Computed values

Calculations on the (0001) surface of Si2O3 (space group R-3c) with r²SCAN yield a surface energy of 1.68 J/m2.
Calculations on Cd2NaPrS4 (space group P-3m1) with HSE (remark: 4f levels left out) yield a calculated least direct gap of 2.71 eV and a calculated band gap with spin-orbit coupling of 2.68 eV.
With TASK, we obtain for BT2 (BaTi2O5) (space group C2) a calculated excess of the least direct gap over the band gap in TASK of 0.53 eV.
With r²SCAN+rVV10, we obtain for O3PbPo (space group Cc) a shear modulus of 14 GPa and a Young's modulus of 38 GPa.